PBEsol gives MgCr$_5$Te$_8$ (space group F$\bar{4}$3m, cubic) a net magnetization of 1.14 μB/atom.

v2-sregTM gives Pt$_4$CoAl$_5$ (space group P4/mmm, tetragonal) (sheared by +3% between the [001] and [100] axes) a net magnetization of 0.08 μB/atom.

PBEsol gives Fe$_5$Pt$_4$Co (space group Pmmm, orthorhombic) a net magnetization of 1.71 μB/atom.

PBEsol predicts that Mn2Ru2PdPt5Ni6 (space group Fmm2) has a net magnetization of 0.62 μB/atom.

r2SCAN gives HfCo$_2$NiGe$_2$ (space group P$\bar{4}$m2, tetragonal) (with the lattice vectors of HfPd$_2$NiGe$_2$) a net magnetization of 0.44 μB/atom.

LDA gives Ti$_2$Co$_7$ (space group Fmmm, orthorhombic) a net magnetization of 0.69 μB/atom.

r2SCAN predicts that Fe$_2$Pd$_3$Pt$_2$Ni (space group Amm2, orthorhombic) has a net magnetization of 1.05 μB/atom.

HSE06+D3 gives C4H12Br4FeAs (space group F-43m) (+4.5% shear strain between [001] and [110]) a net magnetization of 0.23 μB/atom.

PBEsol gives iron digermanide (space group C2/m, monoclinic) a net magnetization of 0.12 μB/atom.

PBEsol gives Ca$_3$Mn$_2$N$_4$ (space group C2/m, monoclinic) (FM spin arrangement) a net magnetization of 0.11 μB/atom.

MS1 gives Fe$_2$Rh$_3$Ge (space group P$\bar{3}$m1, trigonal) a net magnetization of 1.34 μB/atom.

PBE0-1/3 predicts that Ag$_2$MnSO$_6$ (space group R3, rhombohedral) has a net magnetization of 0.30 μB/atom.

LDA predicts that ScNi$_5$ (space group P6/mmm, hexagonal) (remark: doubtful: the smearing may have much effect on the result) has a net magnetization of 0.00 μB/atom.

HSE06 gives Cu2Sb-type manganese aluminum germanide (space group P4/nmm, tetragonal) (+0.5% uniaxial deformation along [100]) a net magnetization of 1.19 μB/atom. As measured, unstrained MnAlGe (Cu2Sb type, P4/nmm) has a saturation moment per atom of 0.567 μB.

rev-vdW-DF2 predicts that FeGeO$_2$ (space group P4/nmm, tetragonal) (with the lattice vectors of SnGeO$_2$) has a net magnetization of 0.76 μB/atom.

LDA gives Pd$_2$Au$_3$CoIn$_3$ (space group P$\bar{6}$2m, hexagonal) (pressurized to 5 GPa) a net magnetization of 0.15 μB/atom.